DFT results

[r²SCAN] grain-boundary Mn in fcc Cu (Σ27 symmetric tilt, (115) plane, [1-10] axis), substituting for Cu 2.6 Å from the boundary plane, one solute atom per 1.00 nm² (remark: this method missed its lab check): segregation energy ΔE_seg from a bulk Cu substitutional site (negative if bound) = 0.00 eV